1. tetragonal intermetallic RuSn<sub>2</sub> [I4/mcm]: PBEsol+DMFT maximum PM-phase persistent d-shell moment 0.135 μB, maximum short-time (τ = 0) d-shell moment 1.456 μB
2. rhombohedral manganese indium tin oxide (MnIn<sub>2</sub>SnO<sub>6</sub>) [R-3], neutral In-site vacancy, 30-atom supercell: PBEsol+DMFT (remark: not the ground state) maximum PM-phase persistent d-shell moment 4.880 μB, maximum short-time (τ = 0) d-shell moment 4.892 μB
3. cubic magnesium manganese chromium selenide (MgMnCr<sub>4</sub>Se<sub>8</sub>) [F-43m], neutral Cr-site vacancy, 28-atom supercell: PBEsol+DMFT maximum PM-phase persistent d-shell moment 4.651 μB, maximum short-time (τ = 0) d-shell moment 4.694 μB
4. tetragonal intermetallic TaMnIrRh [I-4m2]: PBEsol+DMFT maximum PM-phase persistent d-shell moment 3.021 μB, maximum short-time (τ = 0) d-shell moment 3.324 μB
5. orthorhombic molybdenum cobalt silicide (Mo<sub>2</sub>Co<sub>3</sub>Si<sub>4</sub>) [Imm2], (010)-oriented surface, 5.8-Å-thick slab: PBEsol+DMFT maximum PM-phase persistent d-shell moment 0.211 μB, maximum short-time (τ = 0) d-shell moment 1.838 μB, quasiparticle mass renormalisation 1.205
6. Mn3FeSi4 [R3]: PBEsol+DMFT maximum PM-phase persistent d-shell moment 0.549 μB, maximum short-time (τ = 0) d-shell moment 1.908 μB
7. tetragonal manganese gallium silicide (MnGaSi) [I4/mmm]: PBEsol+DMFT maximum PM-phase persistent d-shell moment 0.299 μB, maximum short-time (τ = 0) d-shell moment 1.817 μB
8. Ni3In [Pm-3m], Mn substituting for Ni, 8.33% Mn: PBEsol+DMFT maximum PM-phase persistent d-shell moment 3.624 μB, maximum short-time (τ = 0) d-shell moment 3.763 μB
9. CsCl-type RhIn [Pm-3m], Cd substituting for In, 1 in every 16 substituted: PBEsol+DMFT maximum PM-phase persistent d-shell moment 0.068 μB, maximum short-time (τ = 0) d-shell moment 1.143 μB
10. orthorhombic intermetallic Co<sub>3</sub>Pt<sub>2</sub>Ni<sub>3</sub> [Pmmm]: PBEsol+DMFT maximum PM-phase persistent d-shell moment 1.422 μB, maximum short-time (τ = 0) d-shell moment 1.830 μB, quasiparticle mass renormalisation 3.224
11. cubic intermetallic V<sub>15</sub>Rh [Pm-3m]: PBEsol+DMFT maximum PM-phase persistent d-shell moment 0.363 μB, maximum short-time (τ = 0) d-shell moment 1.924 μB
12. tetragonal NdCoAsO [P4/nmm], (101)-oriented surface, 3.5-Å-thick slab: PBEsol+DMFT maximum PM-phase persistent d-shell moment 0.189 μB, maximum short-time (τ = 0) d-shell moment 1.420 μB, quasiparticle mass renormalisation 1.514